{"formula": "SrCaZn4N4", "sg": "P-3m1", "xc": "HSE06 hybrid DFT", "computed bandgap [eV]": 1.77}